Within RPBE//rev-vdW-DF2, the reaction TaHI4* → TaI4* + H* on Al-terminated Al3Ta(110) (remark: this method puts whole depositions too far uphill) is found to have a reaction energy at infinite separation of the adsorbed species of 0.14 eV. the IrH + H⁺ + 2e⁻ channel in the electron ionization of gas-phase IrH2 was studied in PBE0-D3(BJ)//ωB97X-D3(BJ) (remark: not checked against measurements), where its thermodynamic threshold energy at 0 K equals 16.62 eV. the polar Pca2₁ phase of ZrO2 with 6.25 cat.% Pb and compensating vacancies on 3.12% of O sites (stress-free, one quasi-random Zr30Pb2O62 cell, single domain, axis 1 the long one and 3 along the polarization as counted from fluorite) was studied in r2SCAN+rVV10 (remark: not checked against measurements), where its piezo coefficient d33 equals -2.1 pm/V, its piezo coefficient d31 equals -2.8 pm/V, its piezo coefficient d32 equals -4.6 pm/V, its piezo coefficient d15 equals -3.1 pm/V, its piezo coefficient d24 equals 8.0 pm/V and its clamped-film piezoelectric coefficient d33,f along c equals -4.41 pm/V. One impact of a neutral 15 eV He atom on clean W(100) (incident along the normal, on a line that passes 1.81 Å from W at the top and 1.89 Å from W at the top, slab at 0 K, depths below the host's highest atom, negative above it) was studied in r2SCAN molecular dynamics (remark: one trajectory, not a mean), where its kinetic energy of the substrate at t = 0.5 fs equals 0.00 eV, its kinetic energy of the substrate at t = 2.9 fs equals 0.00 eV, its kinetic energy of the substrate at t = 5.4 fs equals 0.00 eV, its kinetic energy of the substrate at t = 7.8 fs equals 0.00 eV, its kinetic energy of the substrate at t = 10.4 fs equals 0.00 eV and its kinetic energy of the substrate at t = 13.2 fs equals 0.01 eV. polar orthorhombic (Pca21) HfO2 with La on 12.5% of the cation sites and W on 6.25% of the cation sites (stress-free, one quasi-random Hf26La4W2O64 cell, single domain, axis 1 the long one and 3 along the polarization as counted from fluorite) was studied in r2SCAN+rVV10 (remark: not checked against measurements), where its piezo coefficient d33 equals -3.6 pm/V, its piezo coefficient d31 equals -6.7 pm/V, its piezo coefficient d32 equals -0.1 pm/V, its piezo coefficient d15 equals -4.0 pm/V, its piezo coefficient d24 equals 6.4 pm/V and its clamped-film piezoelectric coefficient d33,f along c equals -5.42 pm/V. Within transition-state theory with Eckart tunneling on PW6B95-D3(BJ)//ωB97X-D3(BJ), the gas-phase formation of WO(CH3)Cl3 and Al(CH3)2Cl from WOCl4 and Al(CH3)3 via ligand exchange (remark: not checked against measurements; overstated, as the saddle lies below the reactants) is found to have a log10 of the high-pressure-limit rate constant (cm³ molecule⁻¹ s⁻¹) at 100 °C of -11.1, a log10 of the high-pressure-limit rate constant (cm³ molecule⁻¹ s⁻¹) at 200 °C of -12.0, a log10 of the high-pressure-limit rate constant (cm³ molecule⁻¹ s⁻¹) at 300 °C of -12.5 and a log10 of the high-pressure-limit rate constant (cm³ molecule⁻¹ s⁻¹) at 400 °C of -12.8. A Mg–H defect pair (Mg_{Si}–H_{i}) in α-quartz silicon(IV) oxide [P3221] (charge 0, spin 1/2, about C1 symmetry, nucleus: Si with 4 O at 1.61 to 1.62 Å, 3.81 Å from the atom with the most spin) was studied in PBEsol on HSE06 geometries (remark: the isotropic part lacks core polarization), where its ²⁹Si isotropic hf coupling (A_xx + A_yy + A_zz)/3 equals 17.0 MHz and its A_dip(²⁹Si) (A∥ = A_iso + 2A_dip) equals -0.88 MHz. the Cl⁻ + SbCl(NCO)⁺ ion-pair channel of gas-phase SbCl2(NCO) under electron impact was studied in PBE0-D3(BJ)//ωB97X-D3(BJ) (remark: not checked against measurements), where its thermodynamic threshold energy at 0 K equals 8.00 eV. Within a collision-limit estimate on CCSD(T)//PBE0-D3(BJ), the gas-phase reaction SnMe3I → SnMe3 + I (remark: not checked against measurements) is found to have an upper limit of log10 k∞ (k∞ in s⁻¹) at 200 °C of -16.2, an upper limit of log10 k∞ (k∞ in s⁻¹) at 300 °C of -10.5 and an upper limit of log10 k∞ (k∞ in s⁻¹) at 400 °C of -6.5. Within harmonic transition-state theory on rev-vdW-DF2, the reaction TaCl* + H* → Ta* + HCl* on Si-terminated TaSi2(10-12) (remark: this method missed its lab check on barriers) is found to have a log10 of the forward rate constant in s⁻¹ at 200 °C, per site at unit coverages of -18.3, a log10 of the forward rate constant in s⁻¹ at 300 °C, per site at unit coverages of -12.8, a log10 of the forward rate constant in s⁻¹ at 400 °C, per site at unit coverages of -9.0 and a 300 °C reverse rate constant per site at unit coverages, log10(k/s⁻¹) of 9.8. Within r2SCAN+rVV10, P21/c ZrO2 co-doped with 6.25% Y and 3.12% Si on the cation sublattice, charge-compensated by vacancies on 1.56% of O sites (stress-free, one quasi-random Zr29Y2SiO63 cell) is found to have an effective coordination number of Y of 6.5, an average bond length of Y of 2.251 Å, an effective coordination number of Zr of 6.5, an average bond length of Zr of 2.133 Å, an effective coordination number of Si of 4.0 and an average bond length of Si of 1.675 Å. gaseous Nb(SiH3)F4 (name: tetrafluoro(silyl)niobium) was studied in ωB97M-V without VV10//ωB97X-D3(BJ), where its electric dipole moment equals 0.57 D.